tantalum nitride [#109], valence-band holes
functional: HSE06+SOC
absolute Seebeck coefficient S(T = 900 K) at doping level N = 1e+18 cm⁻³: 362 μV K⁻¹
absolute Seebeck coefficient S(T = 900 K) at doping level N = 1e+19 cm⁻³: 290 μV K⁻¹
absolute Seebeck coefficient S(T = 900 K) at doping level N = 1e+20 cm⁻³: 135 μV K⁻¹

TbPO4 [I41/amd], holes
functional: HSE
absolute Seebeck coefficient S(T = 900 K) at doping level N = 1e+18 cm⁻³: 874 μV K⁻¹
absolute Seebeck coefficient S(T = 900 K) at doping level N = 1e+19 cm⁻³: 676 μV K⁻¹
absolute Seebeck coefficient S(T = 900 K) at doping level N = 1e+20 cm⁻³: 478 μV K⁻¹
absolute Seebeck coefficient S(T = 900 K) at doping level N = 1e+21 cm⁻³: 283 μV K⁻¹